{"compound": "tetragonal Sc2CuZn", "space_group": "P4/mmm", "method": "r²SCAN", "ħω_p (intraband, unscreened) [eV]": 4.67, "lowest unscreened intraband plasma energy over electric-field directions [eV]": 4.53, "lowest plasmon energy [eV]": 13.13, "negative of the ratio of the real to the imaginary part of the permittivity at 633 nm": 0.03, "absorptance averaged over the solar spectrum in the opaque limit [%]": 46, "T_vis of a 10 nm film [%]": 40}
{"compound": "tetragonal Cs2Hg2SnCl4", "space_group": "I4/mmm", "method": "r²SCAN+rVV10", "ħω_p (intraband, unscreened) [eV]": 1.75, "lowest unscreened intraband plasma energy over electric-field directions [eV]": 0.43, "lowest plasmon energy [eV]": 2.33, "width of the transparent region above the plasmon frequency [eV]": 0.12, "absorptance averaged over the solar spectrum in the opaque limit [%]": 64, "T_vis of a 10 nm film [%]": 95}
{"compound": "Sc3TiPt12", "space_group": "P4/mmm", "method": "r²SCAN", "ħω_p (intraband, unscreened) [eV]": 4.00, "lowest unscreened intraband plasma energy over electric-field directions [eV]": 3.76, "lowest plasmon energy [eV]": 11.61, "absorptance averaged over the solar spectrum in the opaque limit [%]": 42, "T_vis of a 10 nm film [%]": 11, "width of the hyperbolic region [eV]": 0.00}
{"compound": "orthorhombic Rh6ZnGa5", "space_group": "Cmmm", "method": "r²SCAN", "ħω_p (intraband, unscreened) [eV]": 4.80, "lowest unscreened intraband plasma energy over electric-field directions [eV]": 4.73, "lowest plasmon energy [eV]": 19.50, "absorptance averaged over the solar spectrum in the opaque limit [%]": 48, "T_vis of a 10 nm film [%]": 27, "width of the hyperbolic region [eV]": 0.00}
{"compound": "SrMgAu2In", "space_group": "I-4m2", "method": "r²SCAN", "ħω_p (intraband, unscreened) [eV]": 5.55, "lowest unscreened intraband plasma energy over electric-field directions [eV]": 5.09, "lowest plasmon energy [eV]": 8.21, "negative of the ratio of the real to the imaginary part of the permittivity at 633 nm": 1.8, "absorptance averaged over the solar spectrum in the opaque limit [%]": 28, "T_vis of a 10 nm film [%]": 44}
{"compound": "rhombohedral Hf3Zr3TiN8", "space_group": "R-3m", "method": "r²SCAN", "ħω_p (intraband, unscreened) [eV]": 5.39, "lowest plasmon energy [eV]": 2.25, "width of the transparent region above the plasmon frequency [eV]": 0.28, "negative of the ratio of the real to the imaginary part of the permittivity at 633 nm": 2.1, "absorptance averaged over the solar spectrum in the opaque limit [%]": 38, "T_vis of a 10 nm film [%]": 86}
{"compound": "LaRuIr2Ga4", "space_group": "R-3m", "method": "r²SCAN", "ħω_p (intraband, unscreened) [eV]": 3.81, "lowest unscreened intraband plasma energy over electric-field directions [eV]": 2.43, "lowest plasmon energy [eV]": 16.44, "absorptance averaged over the solar spectrum in the opaque limit [%]": 46, "T_vis of a 10 nm film [%]": 29, "width of the hyperbolic region [eV]": 0.00}
{"compound": "Sc4PS4", "space_group": "I4/m", "method": "r²SCAN", "ħω_p (intraband, unscreened) [eV]": 3.01, "lowest plasmon energy [eV]": 1.05, "width of the transparent region above the plasmon frequency [eV]": 0.00, "absorptance averaged over the solar spectrum in the opaque limit [%]": 68, "T_vis of a 10 nm film [%]": 52, "width of the hyperbolic region [eV]": 0.00}
{"compound": "La6As2PSe3", "space_group": "C2/m", "method": "r²SCAN+rVV10", "ħω_p (intraband, unscreened) [eV]": 3.85, "lowest unscreened intraband plasma energy over electric-field directions [eV]": 3.67, "lowest plasmon energy [eV]": 1.49, "width of the transparent region above the plasmon frequency [eV]": 0.54, "absorptance averaged over the solar spectrum in the opaque limit [%]": 58, "T_vis of a 10 nm film [%]": 69}
{"compound": "orthorhombic LaAlGe2", "space_group": "Cmcm", "method": "r²SCAN", "ħω_p (intraband, unscreened) [eV]": 5.33, "lowest unscreened intraband plasma energy over electric-field directions [eV]": 2.72, "lowest plasmon energy [eV]": 13.92, "negative of the ratio of the real to the imaginary part of the permittivity at 633 nm": 0.00, "absorptance averaged over the solar spectrum in the opaque limit [%]": 38, "T_vis of a 10 nm film [%]": 20}
{"compound": "orthorhombic NbGa", "space_group": "Cmcm", "method": "r²SCAN", "ħω_p (intraband, unscreened) [eV]": 3.12, "lowest unscreened intraband plasma energy over electric-field directions [eV]": 2.71, "lowest plasmon energy [eV]": 18.25, "absorptance averaged over the solar spectrum in the opaque limit [%]": 45, "T_vis of a 10 nm film [%]": 25, "width of the hyperbolic region [eV]": 0.00}
{"compound": "orthorhombic ScZrPtZn", "space_group": "Pmmm", "method": "r²SCAN", "ħω_p (intraband, unscreened) [eV]": 3.89, "lowest unscreened intraband plasma energy over electric-field directions [eV]": 3.31, "lowest plasmon energy [eV]": 13.79, "negative of the ratio of the real to the imaginary part of the permittivity at 633 nm": 0.26, "absorptance averaged over the solar spectrum in the opaque limit [%]": 44, "T_vis of a 10 nm film [%]": 32}
{"compound": "monoclinic Pd8AuAl2", "space_group": "C2/m", "method": "r²SCAN", "ħω_p (intraband, unscreened) [eV]": 4.91, "lowest unscreened intraband plasma energy over electric-field directions [eV]": 4.31, "negative of the ratio of the real to the imaginary part of the permittivity at 633 nm": 0.51, "absorptance averaged over the solar spectrum in the opaque limit [%]": 34, "T_vis of a 10 nm film [%]": 27, "width of the hyperbolic region [eV]": 0.00}
{"compound": "rhombohedral ScZrAs2", "space_group": "R-3m", "method": "r²SCAN", "ħω_p (intraband, unscreened) [eV]": 4.86, "lowest unscreened intraband plasma energy over electric-field directions [eV]": 4.57, "lowest plasmon energy [eV]": 18.01, "absorptance averaged over the solar spectrum in the opaque limit [%]": 54, "T_vis of a 10 nm film [%]": 37, "width of the hyperbolic region [eV]": 0.00}
{"compound": "tetragonal La2AuGa3Al4", "space_group": "P-4m2", "method": "r²SCAN", "ħω_p (intraband, unscreened) [eV]": 2.85, "lowest unscreened intraband plasma energy over electric-field directions [eV]": 1.61, "lowest plasmon energy [eV]": 13.35, "negative of the ratio of the real to the imaginary part of the permittivity at 633 nm": 0.06, "absorptance averaged over the solar spectrum in the opaque limit [%]": 38, "T_vis of a 10 nm film [%]": 17}
{"compound": "orthorhombic MgCuAl4", "space_group": "Cmcm", "method": "r²SCAN", "ħω_p (intraband, unscreened) [eV]": 6.08, "lowest unscreened intraband plasma energy over electric-field directions [eV]": 4.93, "lowest plasmon energy [eV]": 14.98, "negative of the ratio of the real to the imaginary part of the permittivity at 633 nm": 0.42, "absorptance averaged over the solar spectrum in the opaque limit [%]": 24, "T_vis of a 10 nm film [%]": 9}
{"compound": "orthorhombic Sc3Rh2Ga9", "space_group": "Immm", "method": "r²SCAN", "ħω_p (intraband, unscreened) [eV]": 3.11, "lowest unscreened intraband plasma energy over electric-field directions [eV]": 2.75, "lowest plasmon energy [eV]": 15.20, "absorptance averaged over the solar spectrum in the opaque limit [%]": 44, "T_vis of a 10 nm film [%]": 17, "width of the hyperbolic region [eV]": 0.00}
{"compound": "trigonal Gd2SbI2", "space_group": "P-3m1", "method": "r²SCAN+rVV10", "ħω_p (intraband, unscreened) [eV]": 2.80, "lowest unscreened intraband plasma energy over electric-field directions [eV]": 0.57, "lowest plasmon energy [eV]": 1.39, "onset of interband transitions [eV]": 0.71, "width of the transparent region above the plasmon frequency [eV]": 0.00, "absorptance averaged over the solar spectrum in the opaque limit [%]": 70}
{"compound": "BaSrPtAg", "space_group": "Amm2", "method": "r²SCAN", "ħω_p (intraband, unscreened) [eV]": 3.61, "lowest unscreened intraband plasma energy over electric-field directions [eV]": 3.13, "lowest plasmon energy [eV]": 6.14, "negative of the ratio of the real to the imaginary part of the permittivity at 633 nm": 0.05, "absorptance averaged over the solar spectrum in the opaque limit [%]": 53, "T_vis of a 10 nm film [%]": 41}
{"compound": "Sc2Rh3Si", "space_group": "P63/mmc", "method": "r²SCAN", "ħω_p (intraband, unscreened) [eV]": 3.28, "lowest unscreened intraband plasma energy over electric-field directions [eV]": 2.41, "lowest plasmon energy [eV]": 11.53, "absorptance averaged over the solar spectrum in the opaque limit [%]": 40, "T_vis of a 10 nm film [%]": 16, "width of the hyperbolic region [eV]": 0.00}
{"compound": "Ag14InBi", "space_group": "P4/mmm", "method": "r²SCAN", "ħω_p (intraband, unscreened) [eV]": 6.20, "lowest unscreened intraband plasma energy over electric-field directions [eV]": 5.84, "negative of the ratio of the real to the imaginary part of the permittivity at 633 nm": 1.8, "absorptance averaged over the solar spectrum in the opaque limit [%]": 19, "T_vis of a 10 nm film [%]": 36, "width of the hyperbolic region [eV]": 0.00}
{"compound": "orthorhombic CaMgSn5", "space_group": "Cmmm", "method": "r²SCAN", "ħω_p (intraband, unscreened) [eV]": 5.90, "lowest unscreened intraband plasma energy over electric-field directions [eV]": 4.77, "lowest plasmon energy [eV]": 12.97, "negative of the ratio of the real to the imaginary part of the permittivity at 633 nm": 0.88, "absorptance averaged over the solar spectrum in the opaque limit [%]": 23, "T_vis of a 10 nm film [%]": 16}
{"compound": "tetragonal LaCeSi", "space_group": "I4/mmm", "method": "r²SCAN", "ħω_p (intraband, unscreened) [eV]": 2.25, "lowest unscreened intraband plasma energy over electric-field directions [eV]": 1.73, "lowest plasmon energy [eV]": 12.72, "absorptance averaged over the solar spectrum in the opaque limit [%]": 44, "T_vis of a 10 nm film [%]": 24, "width of the hyperbolic region [eV]": 0.00}
{"compound": "CaAg7Al5", "space_group": "Imm2", "method": "r²SCAN", "ħω_p (intraband, unscreened) [eV]": 4.38, "lowest unscreened intraband plasma energy over electric-field directions [eV]": 3.74, "lowest plasmon energy [eV]": 8.70, "negative of the ratio of the real to the imaginary part of the permittivity at 633 nm": 0.54, "absorptance averaged over the solar spectrum in the opaque limit [%]": 30, "T_vis of a 10 nm film [%]": 20}
{"compound": "cubic La3FeSn", "space_group": "Pm-3m", "method": "r²SCAN", "ħω_p (intraband, unscreened) [eV]": 3.90, "lowest plasmon energy [eV]": 9.87, "absorptance averaged over the solar spectrum in the opaque limit [%]": 46, "T_vis of a 10 nm film [%]": 22, "average interband ε₂ between 800 and 2500 nm": 26}
{"compound": "rhombohedral YScAu4Zn2", "space_group": "R-3m", "method": "r²SCAN", "ħω_p (intraband, unscreened) [eV]": 5.94, "lowest unscreened intraband plasma energy over electric-field directions [eV]": 4.88, "lowest plasmon energy [eV]": 12.05, "negative of the ratio of the real to the imaginary part of the permittivity at 633 nm": 0.87, "absorptance averaged over the solar spectrum in the opaque limit [%]": 30, "T_vis of a 10 nm film [%]": 38}
{"compound": "orthorhombic La2RhCu3", "space_group": "Pmm2", "method": "r²SCAN", "ħω_p (intraband, unscreened) [eV]": 3.38, "lowest unscreened intraband plasma energy over electric-field directions [eV]": 2.96, "lowest plasmon energy [eV]": 11.02, "negative of the ratio of the real to the imaginary part of the permittivity at 633 nm": 0.13, "absorptance averaged over the solar spectrum in the opaque limit [%]": 41, "T_vis of a 10 nm film [%]": 24}
{"compound": "orthorhombic Ag5Zn6Ga", "space_group": "Immm", "method": "r²SCAN", "ħω_p (intraband, unscreened) [eV]": 7.68, "lowest unscreened intraband plasma energy over electric-field directions [eV]": 6.74, "lowest plasmon energy [eV]": 10.12, "negative of the ratio of the real to the imaginary part of the permittivity at 633 nm": 0.97, "absorptance averaged over the solar spectrum in the opaque limit [%]": 20, "T_vis of a 10 nm film [%]": 19}
{"compound": "La2Au7Al3", "space_group": "P2/m", "method": "r²SCAN", "ħω_p (intraband, unscreened) [eV]": 4.67, "lowest unscreened intraband plasma energy over electric-field directions [eV]": 4.27, "lowest plasmon energy [eV]": 11.13, "negative of the ratio of the real to the imaginary part of the permittivity at 633 nm": 0.54, "absorptance averaged over the solar spectrum in the opaque limit [%]": 35, "T_vis of a 10 nm film [%]": 36}
{"compound": "hexagonal Sc3RhIn3Si2", "space_group": "P-62m", "method": "r²SCAN", "ħω_p (intraband, unscreened) [eV]": 2.81, "lowest plasmon energy [eV]": 14.14, "absorptance averaged over the solar spectrum in the opaque limit [%]": 50, "T_vis of a 10 nm film [%]": 22, "width of the hyperbolic region [eV]": 0.00, "average interband ε₂ between 800 and 2500 nm": 17}
{"compound": "Ir2PdZn6", "space_group": "P-31m", "method": "r²SCAN", "ħω_p (intraband, unscreened) [eV]": 5.29, "lowest unscreened intraband plasma energy over electric-field directions [eV]": 5.06, "lowest plasmon energy [eV]": 14.19, "negative of the ratio of the real to the imaginary part of the permittivity at 633 nm": 0.63, "absorptance averaged over the solar spectrum in the opaque limit [%]": 38, "T_vis of a 10 nm film [%]": 40}
{"compound": "tetragonal YZrRh2", "space_group": "P4/mmm", "method": "r²SCAN", "ħω_p (intraband, unscreened) [eV]": 5.10, "lowest unscreened intraband plasma energy over electric-field directions [eV]": 4.88, "lowest plasmon energy [eV]": 11.29, "negative of the ratio of the real to the imaginary part of the permittivity at 633 nm": 0.12, "absorptance averaged over the solar spectrum in the opaque limit [%]": 44, "T_vis of a 10 nm film [%]": 38}